DFT results

Al₃La₂Pt (R3̄m, rhombohedral) / r²SCAN / DOS within ~0.4 eV of EF 0.536 states/eV per atom
Cu₂LaSbSn (Cmme, orthorhombic), zinc incorporated on the copper sublattice (Zn(Cu)) (5-fold site), sublattice concentration 1/12 / SG4 / DOS within ~0.4 eV of EF 0.266 states/eV per atom